Computed values

When an O atom (in C6H15O3Si; bonded to C and Si) of reacted Si(OEt)4 (split into C6H15O3Si (on Hf and O) and C2H5O (on Hf)) on bare monoclinic HfO2(001) (coverage 0.95 per nm²) is calculated with HSE06 ΔSCF on r²SCAN+rVV10 geometries (remark: its lab check passed, but had no case like this; the surface is metastable, as it has a lower form; other products may be lower), the O 1s core-level binding energy (CLBE, from the surface's pre-adsorption vacuum level, aligned to one measured peak) is 538.64 eV and the O 1s binding energy shift relative to the substrate peak is 2.60 eV.
When Ru(CO)4 adsorbed on Ru(0001) precovered with 7.9 NH per nm² (1.02 nm² cell) is calculated with optB88-vdW//rev-vdW-DF2 (remark: the same calculation in rev-vdW-DF2 missed its lab check on clean surfaces; a ligand is bound by another atom than usual; the layer rearranges into a higher form than its reference, and a lower one may exist; an adsorbed state may be short-lived; it may split as it lands), the change in E_ads with respect to the pristine surface (positive = less strongly bound) is 0.72 eV.
When a neutral Mg atom on In's site in clean InSb(110) (1.80 nm² cell) is calculated with HSE06-D3(BJ)//r²SCAN+rVV10 (remark: r2SCAN+rVV10 missed its lab check; its electronic state is in doubt), the segregation energy from the sixth atomic layer to the top atomic layer, negative if favourable is -0.09 eV, the segregation energy from the 6th to the 2nd atomic layer, negative if favorable is 0.01 eV, the E_seg (layer 6 → layer 3), negative if favorable is 0.00 eV and the energy of the atom in the fourth layer relative to the sixth layer is -0.02 eV.
We ran PBEsol on r²SCAN geometries on a Ti_Ru center in tetragonal Ru2Al3 (space group I4/mmm) (rich limits set by the pure elements or spontaneous vacancies, ignoring other compounds) (remark: not checked against measurements) and found that its Ti impurity formation energy in the Ru-rich limit, referenced to bulk Ti is 0.87 eV and its Ti impurity formation energy in the Al-rich limit, referenced to bulk Ti is -0.80 eV.
When antipolar orthorhombic (Pbca) HfO2 with C on 3.12% of the anion sites and compensating vacancies on 3.12% of the O sites (stress-free, Hf32C2O60 cell) is calculated with r²SCAN+rVV10, the volume per cation is 33.10 Å^3.
When a Ru atom (in a molecule with no bond to the surface; bonded to 10 C) of intact adsorbed RuCp2 on amorphous Al2O3 surface at a coverage of 7.2 OH per nm² (coverage 0.90 per nm²) is calculated with r²SCAN ΔSCF on r²SCAN+rVV10 geometries (remark: not checked against measurements; one small patch, and a learned potential made the glass; the surface is metastable, as it has a lower form; less sure for a transition metal in a compound), the core-level Ru 3d5/2 binding-energy shift (relative to Ru bonded to 10 C in gaseous RuCp2) is -0.52 eV, the initial-state part of the Ru 3d5/2 shift (relative to Ru bonded to 10 C in gaseous RuCp2) is 0.21 eV and the final-state (screening) part of the Ru 3d5/2 shift (relative to Ru bonded to 10 C in gaseous RuCp2) is -0.73 eV.
We ran DFT-r2SCAN on an O atom (bonded to 1 In and 3 Zn; 2.56 Å from the defect) at an O vacancy with one H 2.3 Å away (charge -1; as H on metal; the missing O was bonded to 1 In and 3 Zn; the metals nearest to the vacant site are In at 1.5 Å, Zn at 1.7 Å, Zn at 1.9 Å, Zn at 2.4 Å and Zn at 3.4 Å) in amorphous In-Zn-O with In:Zn = 1:1 (remark: not checked against measurements; a learned potential made the glass; it may ionize in a larger cell; metals trap two of the electrons, and in HSE06 such forms are almost never as stable as charge +1; without the cell's charged background, about 0.2 eV higher per unit of positive charge; with the core hole its sign may differ) and found that its initial-state O 1s binding energy relative to the average for oxygen in the defect-free film is -0.11 eV and its O 1s BE shift (initial state only, same atom, defective minus pristine) is -0.01 eV.
We ran r²SCAN+rVV10 on a short-circuited Ag(111)/wurtzite Ga0.67Sc0.33N(0001)/Ag(111) capacitor (8 cation planes thick, ordered alloy with zigzag chains of the rarer cation, fcc Ag strained to fit the film, abrupt single-domain model) (remark: the same calculation in HSE06 missed its lab check) and found that its electron SBH at the interface on the tail side of the polarization vector is 2.42 eV, its Φ_n (P pointing toward the interface) is 1.64 eV, its p-type Schottky barrier with polarisation pointing away from the interface is 1.02 eV and its hole barrier Φ_h at the interface with positive bound polarization charge is 1.81 eV.
When the TS of the silylation InF3(g) + SiHCl3(g) → In(SiCl3)F2(g) + HF(g) (singlet path) is calculated with ωB97X-D3(BJ), the breaking In–F bond length is 2.16 angstrom, the Mayer bond index of the breaking In···F bond is 0.38, the breaking H–Si bond length is 1.92 angstrom, the Mayer bond index of the breaking H···Si bond is 0.40, the bond-forming In···Si distance is 2.87 angstrom and the Mayer bond order (MBO) of the In–Si bond being formed is 0.31.
When an In atom (bonded to 5 O; to 6 O without the defect; 2.59 Å from the defect) at an O vacancy (charge +2; the missing O was bonded to 4 In; nearest metals In at 2.3 Å, In at 2.4 Å, In at 2.5 Å, In at 2.6 Å and Ga at 3.5 Å) in amorphous In-Ga-Zn-O (In:Ga:Zn = 3:1:2) is calculated with DFT-r2SCAN (remark: not checked against measurements; a learned potential made the glass; without the cell's charged background, about 0.2 eV higher per unit of positive charge; with the core hole its sign may differ), the initial-state In 1s binding energy relative to the average for indium in the defect-free film is 0.49 eV and the In 1s BE shift (initial state only, same atom, defective minus pristine) is 0.48 eV.
We ran HSE06 on r²SCAN geometries on an O atom (bonded to 3 Ga at 1.84 to 1.96 Å) in amorphous Ga-Zn oxide (Ga:Zn = 1:2) (defect-free, quenched sample 4) (remark: such values missed their lab check; a learned potential made the glass) and found that its nuclear quadrupole coupling constant C_Q of ¹⁷O is 4.11 MHz.
We ran harmonic transition-state theory on RPBE//rev-vdW-DF2 on the reaction Rh(EtCp)(chd)* → Rh(EtCp)* + chd* on Rh(100) (chd: 1,3-cyclohexadiene) (remark: the path may rise further; only an estimate, as no saddle converged) and found that its log10 of the backward rate constant in site⁻¹ s⁻¹ at 300 °C and unit coverages is -8.5 and its reactive sticking coefficient at 300 °C (log10) is -9.0.
When an O-site vacancy at the (010)-plane 180° domain wall in Pca2₁ orthorhombic ZrO2 (with the tetragonal pattern kept and the polar layers in register, charge 0, defect at (0.25, 0.25, 0.25) of the non-polar parent's cell, 4-fold O site, one defect per 54 Å² of wall) is calculated with r²SCAN+rVV10 (remark: not checked against measurements), the defect binding energy at the domain wall, where positive values favor binding is -0.017 eV and the absolute difference in defect energy between the two domains is 0.002 eV.
When the aqueous oxidation of the Si-Si bond of Si(OH)2-Si on an edge of a ten-atom cage cut from silicon and capped with H, as on a (100) face (a cluster model of silicon) by H2SO5 (3 further explicit waters, etchant at 1 mol/L, its parts already together, multistep oxidation) is calculated with ωB97M-V/C-PCM//B3LYP-D4 (remark: this method missed its lab check), the ΔG of the reactant complex vs. separated reactants (25 °C) is 15.5 kJ/mol, the free energy of TS1 (Si–O formation with H transfer) relative to the isolated reactants at 25 °C is 77.2 kJ/mol, the free energy of the adduct intermediate relative to the isolated reactants at 25 °C is 49.7 kJ/mol, the Gibbs free energy of TS2 (Si–O bond formation, Si–Si and O–O bond cleavage, 2 H transfers) relative to the separated reactants at 25 °C is 86.5 kJ/mol and the Gibbs free energy of the product complex relative to the separated reactants at 25 °C is -510.5 kJ/mol.
When an Ir_i center in 4H-silicon carbide (4H polytype, charge +1) is calculated with DFT-r2SCAN (remark: such values missed their lab check), the C 1s XPS binding energy shift from the pristine host (initial-state approximation, one atom 1.8 Å away from the defect center) is 1.32 eV, the ΔE_B(C 1s) relative to the perfect crystal (initial state, mean of 2 atoms 2.2 Å from the defect centre) is 1.30 eV, the ΔE_B(C 1s) relative to the perfect crystal (initial state, mean of 2 atoms 3.0 Å from the defect centre) is 0.36 eV, the ΔE_B(C 1s) relative to the perfect crystal (initial state, mean of 2 atoms 3.2 Å from the defect centre) is 0.55 eV and the C 1s XPS binding energy shift from the pristine host (initial-state approximation, one atom 3.3 Å away from the defect center) is 0.32 eV.
We ran r²SCAN+rVV10 on a C atom (bonded to 3 H and C) of intact adsorbed EtSH on adsorbate-free hexagonal La2O3(0001) (coverage 0.83 per nm²) (remark: at best metastable, as a reacted form is lower) and found that its bonded C–H distance is 1.09 angstrom, its C–C bond length is 1.52 angstrom and its vertical distance above the highest heavy atom of the adsorbate-free surface is 3.0 angstrom.
When Pd interstitial in a-TiB2 (relaxed from the largest voids, mean over sites) is calculated with RPBE on r²SCAN geometries (remark: the same calculation in r2SCAN missed its lab check; a learned potential made the glass; the glass settled further at some sites; an estimate, as the glass settled further at some sites; single hops understate the barrier to diffusion), the solution energy at the saddle point of the lowest-barrier hop, relative to bulk Pd is 1.31 eV.
We ran DFT-r2SCAN on an O atom (bonded to 3 In and 1 Zn; 2.77 Å from the defect) at interstitial H (charge -1; as H on metal; nearest metals In at 1.8 Å, In at 2.0 Å, Zn at 2.9 Å, Zn at 3.1 Å and In at 3.4 Å) in amorphous In-Zn-O with In:Zn = 2:1 (remark: not checked against measurements; a learned potential made the glass; usually not the lowest form at this charge; without the cell's charged background, about 0.2 eV higher per unit of positive charge; with the core hole its sign may differ) and found that its initial-state O 1s binding energy relative to the average for oxygen in the defect-free film is -0.31 eV and its O 1s BE shift (initial state only, same atom, defective minus pristine) is 0.13 eV.
When the band of the bend of IrH bonded to 9 Ir (2 modes per cell) at the reacting site before the step Cl* + H* → HCl (earlier: HCl dissociates at a bond to H) on bare (111)-oriented Ir (1.0 nm² cell) is calculated with r²SCAN+rVV10 (remark: such values missed their lab check in r2SCAN+rVV10), the intensity-weighted band center in the harmonic approximation is 446 cm-1 and the harmonic frequency of the deuterated isotopologue (D replacing H) is 316 cm-1.
When an O atom (bonded to 3 Ga at 1.87 to 1.90 Å) in amorphous-phase Ga2O3 (defect-free, quenched sample 5) is calculated with HSE06 on r²SCAN geometries (remark: such values missed their lab check; a learned potential made the glass), the nuclear quadrupole coupling constant C_Q of ¹⁷O is 6.37 MHz.
We ran G0W0@ωB97X-D3(BJ)//ωB97X-D3(BJ) on gaseous Nb(NtBu)Cl2 (name: (tert-butylimido)dichloroniobium) (remark: not checked against measurements) and found that its negative of the energy of occupied level 1 relative to vacuum, counted from the highest, degenerate levels grouped is 8.2 eV, its negative of the energy of occupied level 2 relative to vacuum, counted from the highest, degenerate levels grouped is 9.9 eV, its negative of the energy of occupied level 3 relative to vacuum, counted from the highest, degenerate levels grouped is 10.4 eV, its negative of the energy of occupied level 4 relative to vacuum, counted from the highest, degenerate levels grouped is 11.8 eV, its negative of the energy of occupied level 5 relative to vacuum, counted from the highest, degenerate levels grouped is 12.1 eV and its negative of the energy of occupied level 6 relative to vacuum, counted from the highest, degenerate levels grouped is 12.6 eV.
We ran optB86b-vdW on r²SCAN geometries on Cd dissolved in cubic hafnium nitride (HfN) (space group Fm-3m) (rich limits set by the pure elements or spontaneous vacancies, ignoring other compounds) (remark: not checked against measurements) and found that its equilibrium activation energy for diffusion by the interstitial mechanism, relative to its most stable site (Hf-rich limit) is 10.51 eV and its equilibrium activation energy for diffusion by the interstitial mechanism, relative to its most stable site (N-rich limit) is 12.17 eV.
We ran RPBE//rev-vdW-DF2 on the reaction of adsorbed AlI2 with adsorbed CuCl to form adsorbed AlClI2 and an adsorbed copper atom on Al/Cu-terminated η2-CuAl(001), with cell axes ordered b < c < a and found that its activation energy relative to the separately adsorbed reactants is 0.34 eV.
When a perovskite cell of 8 SrTiO3 units with co-substitution of 1 Sr by Ca and 1 Ti by Zr (one quasi-random cell, stress-free, space group P1, pseudocubic axes a ≤ b ≤ c) is calculated with r²SCAN+rVV10 (remark: not checked against measurements; the perovskite cell's tilts and polarity may come from its cation order), the average cation–anion–cation bond angle between linked octahedra is 166.0 deg and the largest departure of a unit-cell angle from 90° is 0.1 deg.